First-principles data

Crystal & Space group & Case & Theory & Remark & Result \\
\hline
monoclinic ZrO2 & P21/c & Te on O's site, charge -1, spin 1/2, on the O site with 3 Zr at a mean 2.09 Å, about C1 symmetry, nucleus: Zr with 7 O at 2.06 to 2.26 Å, 3.22 Å from the atom with the most spin & HSE06 & not checked against measurements & ⁹¹Zr quadrupole coupling constant C$_Q$ -32.2 MHz; electric field gradient asymmetry parameter 0.76 \\
the gas-phase protolysis SiH(CH3)3 + CH3CH2OH → Si(CH3)3(OCH2CH3) + H2 & - & - & PBE0-D3(BJ)//ωB97X-D3(BJ) & the same calculation in ωB97M-V missed its lab check on activation energies & singlet TS enthalpy relative to isolated reactants (T = 298 K) 132.3 kJ/mol \\
non-crystalline In-Zn oxide of metal composition In:Zn = 1:3 & - & Zn atom (bonded to 3 O; to 4 O without the defect; 3.53 Å from the defect) at interstitial H (charge -1; as H on metal; nearest metals Zn at 1.6 Å, Zn at 1.7 Å, Zn at 2.8 Å, Zn at 3.1 Å and Zn at 3.2 Å) & HSE06 on r2SCAN geometries & such values missed their lab check; a learned potential made the glass; usually not the lowest form at this charge; includes a lasting rearrangement of the glass & ⁶⁷Zn NMR quadrupolar coupling parameter C_Q 56.2 MHz \\
lone tungsten adatom on a pseudomorphic Au monolayer film on Ru(0001) & - & - & transition-state theory on RPBE with r2SCAN+rVV10's prefactor & not checked against measurements; the adatom is metastable, as it's lower once it enters or rearranges the surface; functionals disagree on its spin; the added element's arrangement is assumed; the prefactor is assumed, and may be tenfold off & atomic exchange rate per path, adatom with surface atom, at 25 °C 4.6e+09 s⁻¹; atomic exchange rate per path, adatom with surface atom, at 100 °C 1.6e+10 s⁻¹; atomic exchange rate per path, adatom with surface atom, at 250 °C 6.7e+10 s⁻¹ \\
gaseous TaCl4(O2CH) & - & name: tetrachloro(formato)tantalum & binary-encounter-Bethe (BEB) theory on G0W0 levels//ωB97X-D3(BJ) & not checked against measurements & maximum total electron ionization cross section σ$_{max}$ 22.2 Å²; electron energy at the peak of the ionisation cross section 76 eV \\
non-crystalline Ga-Zn oxide of metal composition Ga:Zn = 5:1 & - & O atom (bonded to 3 Ga; 3.18 Å from the defect) at interstitial H (charge -1; as a hydroxyl; nearest metals Ga at 2.2 Å, Zn at 2.5 Å, Ga at 2.5 Å, Ga at 2.7 Å and Ga at 3.1 Å) & r2SCAN & not checked against measurements; a learned potential made the glass; metals trap two of the electrons; includes a lasting rearrangement of the glass; without the cell's charged background, about 0.2 eV higher per unit of positive charge; with the core hole its sign may differ & initial-state O 1s binding energy relative to the average for oxygen in the defect-free film -0.52 eV; ΔE$_B$(O 1s, initial state) with respect to the same site in the defect-free cell -0.15 eV \\
non-crystalline In-Ga oxide of metal composition In:Ga = 1:2 & - & O atom (bonded to 1 In and 2 Ga; 3.63 Å from the defect) at interstitial H (charge +1; as a hydroxyl; nearest metals Ga at 2.5 Å, Ga at 2.7 Å, Ga at 2.7 Å, In at 2.7 Å and Ga at 3.3 Å) & r2SCAN & not checked against measurements; a learned potential made the glass; without the cell's charged background, about 0.2 eV higher per unit of positive charge; with the core hole its sign may differ & initial-state O 1s binding energy relative to the average for oxygen in the defect-free film 0.40 eV; ΔE$_B$(O 1s, initial state) with respect to the same site in the defect-free cell 0.15 eV \\
SiMe3(NMe2) adsorbed on bare tetragonal W2N(001), of the β-Mo2N type & - & coverage 0.68 per nm², reacted: split into SiC4H12N (on W) and CH3 (on W), 1 Si-C bond opened & r2SCAN+rVV10 & this method missed its lab check; the surface is metastable, as it has a lower form; other products may be lower & adsorption energy with surface reaction, referenced to the gas-phase molecule (exothermic negative) -2.46 eV \\